First-principles data

Ga2Th (P6/mmm), Ta_Th, 1 in 8 by MACE-MPA-0 (machine-learned potential) => substitution energy 3.3 eV
Ga2InSc3N6 (Cm), Zn_Ga (site 2 of 2), 1 in 4 by DFT (r2SCAN) => substitution energy 1.8 eV
WMoSTe3 (P3m1), I substituting for S, 1 in 4 by PET-OMat-S (machine-learned potential) (remark: doubtful: it includes the strain energy of another functional's geometry) => substitution energy 1.1 eV
Ga4PAs3 (R3m), Sn_Ga (site 4 of 4), under -0.5% of biaxial strain in the (0001) plane ({111} on the underlying cubic axes), 1 in 16 by DFT (r2SCAN) (remark: doubtful: it includes the strain energy of another functional's geometry) => substitution energy 1.8 eV
GeSi2C2Sn (P3m1), B substituting for Ge, 1 in 4 by DFT-PBEsol => substitution energy -1.2 eV
MoW2Ge2Si4 (Cm), Al_Si (next to 2 Ge, 3 Mo, 3 Si and 2 W), 1 in 12 by DFT (r2SCAN) (remark: doubtful: it includes the strain energy of another functional's geometry) => substitution energy 0.0 eV
HfZrS2Se2 (P3m1), Cl substituting for S (next to 3 Hf), 1 in 8 by DFT (LDA) (remark: doubtful: it includes the strain energy of another functional's geometry) => substitution energy -0.2 eV
Cu3SbSe4 (I-42m), W_Sb, 1 in 4 by MACE-MPA-0 (machine-learned potential) => substitution energy 0.4 eV
In3Ni2 (P-3m1), Cd_In (6-fold site), 1 in 18 by PET-MAD-S 1.6 (machine-learned potential) => substitution energy 0.4 eV
L21 InAu2Lu, Cd_In, 1 in 8 by PET-OMAD-S (machine-learned potential) => substitution energy 0.2 eV
Ge3Si3N8 (P-6), Sb_Si, 1 in 6 by DFT (r2SCAN) (remark: doubtful) => substitution energy 6.7 eV
V5B2Si (Fmmm), C substituting for B, 1 in 8 by DFT-PBEsol => substitution energy 0.3 eV
Li2Ga2AlGe (P1), Zn substituting for Ga (site 3 of 4), 1 in 8 by PET-OMAD-S (machine-learned potential) => substitution energy 0.3 eV
cubic diamond (C), B_C, 1 in 54 by DFT (r2SCAN) (remark: doubtful) => substitution energy 1.1 eV
Pd2Si (I4/mmm), Au_Pd, under +1.5% of biaxial strain in the (001) plane, 1 in 16 by PET-MAD-S 1.6 (machine-learned potential) => substitution energy 1.2 eV
cubic BaSnO3 (Pm-3m), Nb substituting for Sn, 1 in 8 by DFT-PBE (remark: doubtful: it includes the strain energy of another functional's geometry) => substitution energy -4.9 eV